La4IrAl in F-43m by r²SCAN -> ρ 7.26 g cm⁻³, decomposition energy (negative if stable) 4 meV atom⁻¹, E_coh 4.92 eV/atom, density of states at the Fermi level 0.98 per eV per atom
Hg2MgTe3 in #9 by r²SCAN+rVV10 -> ρ 6.53 g cm⁻³, decomposition energy (negative if stable) 13 meV atom⁻¹, E_coh 2.24 eV/atom
Ru2BaGe2 in #70 by r²SCAN -> ρ 7.44 g cm⁻³, decomposition energy (negative if stable) -124 meV atom⁻¹, E_coh 5.01 eV/atom, density of states at the Fermi level 0.27 per eV per atom
CdBaS2 in #62 by r²SCAN+rVV10 -> ρ 4.95 g cm⁻³, decomposition energy (negative if stable) 13 meV atom⁻¹, E_coh 4.05 eV/atom
In3Te2 in #166 by r²SCAN -> ρ 5.33 g cm⁻³, decomposition energy (negative if stable) 178 meV atom⁻¹, E_coh 2.55 eV/atom, density of states at the Fermi level 0.28 per eV per atom
SnAu8S6 in #33 by r²SCAN -> ρ 8.45 g cm⁻³, decomposition energy (negative if stable) 98 meV atom⁻¹, E_coh 3.31 eV/atom
Ce3Ga in Pm-3m by r²SCAN -> ρ 7.84 g cm⁻³, decomposition energy (negative if stable) 3 meV atom⁻¹, E_coh 4.02 eV/atom, density of states at the Fermi level 1.59 per eV per atom
CuY2Te in #63 by r²SCAN -> ρ 5.99 g cm⁻³, decomposition energy (negative if stable) 48 meV atom⁻¹, E_coh 4.47 eV/atom, density of states at the Fermi level 0.46 per eV per atom
Bi2CaSe4 in #166 by r²SCAN -> ρ 6.27 g cm⁻³, decomposition energy (negative if stable) 17 meV atom⁻¹, E_coh 3.35 eV/atom
MnNi5 in Cmmm by OFR2 -> ρ 8.97 g cm⁻³, density of states at the Fermi level 0.76 per eV per atom
Ga2AgBa8 in #12 by r²SCAN+rVV10 -> ρ 4.36 g cm⁻³, decomposition energy (negative if stable) 79 meV atom⁻¹, E_coh 2.61 eV/atom, density of states at the Fermi level 0.93 per eV per atom
In2PdSr in #63 by optB86b-vdW -> ρ 7.22 g cm⁻³, decomposition energy (negative if stable) -37 meV atom⁻¹, density of states at the Fermi level 0.44 per eV per atom
2H-WS2 in P63/mmc by optB86b-vdW -> ρ 7.60 g cm⁻³, decomposition energy (negative if stable) -894 meV atom⁻¹ [measured: density = 7.732 g/cm³ (2H, calculated from X-ray cell)]
Nb3Al2C in P4132 by r²SCAN -> ρ 6.41 g cm⁻³, decomposition energy (negative if stable) -25 meV atom⁻¹, E_coh 6.23 eV/atom, density of states at the Fermi level 0.29 per eV per atom
Bi2Y3Te in #71 by r²SCAN+rVV10 -> ρ 7.37 g cm⁻³, decomposition energy (negative if stable) -1 meV atom⁻¹, E_coh 4.73 eV/atom, density of states at the Fermi level 0.32 per eV per atom
Hf4GaN3 in #194 by r²SCAN -> ρ 12.74 g cm⁻³, decomposition energy (negative if stable) 30 meV atom⁻¹, E_coh 6.95 eV/atom, density of states at the Fermi level 0.22 per eV per atom
Mg2FeNb2O8 in C2/c by r²SCAN+U -> ρ 4.76 g cm⁻³, decomposition energy (negative if stable) 10 meV atom⁻¹
Ti2MnS6 in #164 by HSE -> ρ 2.89 g cm⁻³, decomposition energy (negative if stable) 79 meV atom⁻¹
cubic GeTe in Fm-3m by rev-vdW-DF2 -> ρ 6.16 g cm⁻³, decomposition energy (negative if stable) 15 meV atom⁻¹ [measured: density = 6.16 g/cm³ (cubic, 298 K)]
ZnCd4O5 in #82 by r²SCAN -> ρ 6.47 g cm⁻³, decomposition energy (negative if stable) 81 meV atom⁻¹, E_coh 3.25 eV/atom
SnCePN in #166 by r²SCAN+rVV10 -> ρ 5.98 g cm⁻³, decomposition energy (negative if stable) 90 meV atom⁻¹, E_coh 5.10 eV/atom
ZrGd2O5 in #15 by r²SCAN -> ρ 7.17 g cm⁻³, decomposition energy (negative if stable) 64 meV atom⁻¹, E_coh 7.19 eV/atom
Zn3HoCa2 in #123 by r²SCAN -> ρ 5.21 g cm⁻³, decomposition energy (negative if stable) 22 meV atom⁻¹, density of states at the Fermi level 0.59 per eV per atom
CaAu2Al in Pnma by r²SCAN -> ρ 9.36 g cm⁻³, decomposition energy (negative if stable) 7 meV atom⁻¹, E_coh 3.87 eV/atom, density of states at the Fermi level 0.32 per eV per atom